DFT results

| compound | case | theory | remark | result |
|---|---|---|---|---|
| F on O's site in amorphous InGaZnO4 | charge -1, as a fluoride ion, with two electrons trapped near it, with F bonded to Ga at 2.05 Å, Zn at 2.16 Å, In at 2.51 Å | r2SCAN | a learned potential made the glass; in a larger cell the conduction band may take its electrons | ω_max of the defect (harmonic, host fixed) 284 cm^-1; Bader effective charge of that F -0.82 e |
| one added water molecule (whole or as two hydroxyls) in amorphous In-Ga-Zn oxide (In:Ga:Zn = 2:1:2) | charge 0, as two hydroxyls, with O bonded to In at 2.19 Å, Zn at 2.24 Å, In at 2.28 Å, and O bonded to Zn at 2.07 Å, Zn at 2.15 Å, In at 2.23 Å | r2SCAN | a learned potential made the glass | ω_max of the defect (harmonic, host fixed) 3642 cm^-1; average Bader charge of those O atoms -1.27 e |
| one added water molecule (whole or as two hydroxyls) in amorphous Ga-Zn oxide (Ga:Zn = 2:1) | charge 0, as a whole molecule, with O bonded to Zn at 2.14 Å | r2SCAN | a learned potential made the glass | ω_max of the defect (harmonic, host fixed) 3558 cm^-1; Bader effective charge of that O -1.27 e |
| oxygen interstitial defect in a-In-Ga-O, In/Ga = 1/1 | charge -2, as an oxide ion, with O bonded to Ga at 1.82 Å, Ga at 1.90 Å, In at 2.23 Å | r2SCAN | a learned potential made the glass | ω_max of the defect (harmonic, host fixed) 667 cm^-1; Bader effective charge of that O -1.30 e |
| interstitial oxygen in amorphous Ga₂O₃ | charge -2, as an oxide ion, with O bonded to Ga at 1.93 Å, Ga at 1.96 Å, Ga at 2.02 Å, Ga at 2.11 Å | r2SCAN | a learned potential made the glass | ω_max of the defect (harmonic, host fixed) 597 cm^-1; Bader effective charge of that O -1.33 e |
| Cl-doped amorphous In-Zn-O (one Cl_O, In:Zn = 2:1) | charge -1, as a chloride ion, with two electrons trapped near it, with Cl bonded to Zn at 2.29 Å, In at 2.50 Å, Zn at 2.64 Å | r2SCAN | a learned potential made the glass; in a larger cell the conduction band may take its electrons | ω_max of the defect (harmonic, host fixed) 291 cm^-1; Bader effective charge of that Cl -0.67 e |
| single F-for-O substitution in an amorphous oxide with cation composition In:Ga:Zn = 3:1:1 | charge -1, as a fluoride ion, with two electrons trapped near it, with F bonded to Zn at 2.04 Å, In at 2.22 Å, Zn at 2.25 Å, In at 2.57 Å | r2SCAN | a learned potential made the glass; in a larger cell the conduction band may take its electrons | ω_max of the defect (harmonic, host fixed) 385 cm^-1; Bader effective charge of that F -0.82 e |
| oxygen interstitial (O_i) in a-In-Ga-Zn-O with In:Ga:Zn = 2:1:1 | charge -2, as an oxide ion, with O bonded to Ga at 1.86 Å, Zn at 1.89 Å, In at 2.17 Å | r2SCAN | a learned potential made the glass | ω_max of the defect (harmonic, host fixed) 665 cm^-1; Bader effective charge of that O -1.29 e |
| fluorine interstitial defect in a-In-Ga-O, In/Ga = 3/1 | charge -1, as a fluoride ion, with F bonded to Ga at 2.05 Å, Ga at 2.07 Å, In at 2.19 Å | r2SCAN | a learned potential made the glass | ω_max of the defect (harmonic, host fixed) 418 cm^-1; Bader effective charge of that F -0.80 e |